Calculations on AlMe3 adsorbed on hydroxylated α-Al2O3(0001), with 5.1 terminal OH and 5.1 bridging OH per nm² (coverage 0.73 per nm², intact) with r²SCAN+rVV10 yield a shortest bond from adsorbate Al to surface O of 1.93 Å and a largest change in Al-C bond length on adsorption of 0.039 Å.
With r²SCAN+rVV10, we obtain for AlMe3 adsorbed on amorphous SiO2 with 4.1 Si-CH3 per nm² (not dissociated, surface concentration 0.69E14 cm-2) (remark: one small patch, and a learned potential made the glass; at best metastable, as a reacted form is lower in r2SCAN+rVV10) a shortest bond from adsorbate Al to surface O of 2.11 Å and a largest change in Al-C bond length on adsorption of 0.026 Å.
Calculations on AlMe3 adsorbed on hydroxylated monoclinic HfO2(-111), with 2.3 terminal OH, 2.3 bridging OH and 2.3 H2O per nm² (not dissociated, surface concentration 0.76E14 cm-2) with r²SCAN+rVV10 (remark: a bond of the surface opens) yield a shortest bond from adsorbate Al to surface O of 1.89 Å and a largest change in Al-C bond length on adsorption of 0.057 Å.
With r²SCAN+rVV10, we obtain for AlMe2(OiPr) adsorbed on hydroxylated rutile SnO2(110), with 4.7 terminal OH and 4.7 bridging OH per nm² (coverage 0.78 per nm², reacted: AlC5H14O (with H from the surface, on O)) a shortest bond from adsorbate Al to surface O of 1.82 Å, a shortest bond from adsorbate O to surface H of 1.06 Å and a shortest hydrogen bond (O-H···O, from the adsorbate's H to the acceptor) of 1.40 Å.